{"compound": "Cr2TaO6", "space_group": "P-31m", "method": "r²SCAN", "average spin moment per Cr atom including induced moments [μ_B]": 2.5}
{"compound": "Sr3Fe2O7", "space_group": "I4/mmm", "method": "r²SCAN", "average spin moment per Fe atom including induced moments [μ_B]": 3.95}
{"compound": "NaTl2TiCl6", "space_group": "P-1", "method": "r2SCAN+U+rVV10", "average spin moment per Ti atom including induced moments [μ_B]": 1}
{"compound": "RbInVCl6", "space_group": "P-31c", "method": "r2SCAN+U+rVV10", "average spin moment per V atom including induced moments [μ_B]": 3}
{"compound": "V2Ni8B", "space_group": "Immm", "method": "r²SCAN", "average spin moment per V atom including induced moments [μ_B]": 0.18}
{"compound": "Co2CuGe", "space_group": "I4/mmm", "method": "r²SCAN", "average spin moment per Co atom including induced moments [μ_B]": 1.04}
{"compound": "Mg14CoMnO16", "space_group": "Pmmm", "method": "r²SCAN", "average spin moment per Co atom including induced moments [μ_B]": 2.89, "average spin moment per Mn atom including induced moments [μ_B]": 4.9}
{"compound": "TiGeVO6", "space_group": "P42nm", "method": "r2SCAN+U", "average spin moment per V atom including induced moments [μ_B]": 1}
{"compound": "TlCu(SeO4)(OH)", "space_group": "P21/m", "method": "r2SCAN+U", "average spin moment per Cu atom including induced moments [μ_B]": 1}
{"compound": "V2O2(CN2)", "space_group": "P-3m1", "method": "r²SCAN", "average spin moment per V atom including induced moments [μ_B]": 2}
{"compound": "K3Zn2PdF9", "space_group": "P-3m1", "method": "r²SCAN", "average spin moment per Pd atom including induced moments [μ_B]": 2}
{"compound": "FeSe2O5", "space_group": "C2/c", "method": "r2SCAN+U", "average spin moment per Fe atom including induced moments [μ_B]": 4}
{"compound": "C10H14N8NiO2", "space_group": "C2/m", "method": "r2SCAN+rVV10", "average spin moment per Ni atom including induced moments [μ_B]": 2}
{"compound": "MoF3", "space_group": "R-3c", "method": "r2SCAN+U", "average spin moment per Mo atom including induced moments [μ_B]": 3}
{"compound": "Ag2Mg2F7", "space_group": "Fd-3m", "method": "r²SCAN", "average spin moment per Ag atom including induced moments [μ_B]": 0.50}
{"compound": "MnGeO3 (manganese metagermanate)", "space_group": "Pmma", "method": "r²SCAN", "average spin moment per Mn atom including induced moments [μ_B]": 4.86}
{"compound": "CrBr2 (chromium(II) bromide)", "space_group": "C2/m", "method": "r2SCAN+U+rVV10", "average spin moment per Cr atom including induced moments [μ_B]": 4}
{"compound": "Pd2PtAg", "space_group": "R-3m", "method": "r²SCAN", "average spin moment per Pd atom including induced moments [μ_B]": 0.22, "average spin moment per Pt atom including induced moments [μ_B]": 0.27}
{"compound": "BaBiCr2O8", "space_group": "C2/m", "method": "r²SCAN", "average spin moment per Cr atom including induced moments [μ_B]": 0.50}
{"compound": "thiospinel CoRh2S4", "method": "r²SCAN", "average spin moment per Co atom including induced moments [μ_B]": 2.68}
{"compound": "Sc2CrHfS6", "space_group": "R3", "method": "r²SCAN", "average spin moment per Cr atom including induced moments [μ_B]": 3.97}
{"compound": "Ba2InOsO6", "space_group": "Fm-3m", "method": "r²SCAN", "average spin moment per Os atom including induced moments [μ_B]": 2.92}
{"compound": "ScMgSi", "space_group": "Pnma", "method": "r²SCAN", "average spin moment per Sc atom including induced moments [μ_B]": 0.31}
{"compound": "YMo2F11", "space_group": "Ibam", "method": "r2SCAN+U", "average spin moment per Mo atom including induced moments [μ_B]": 2}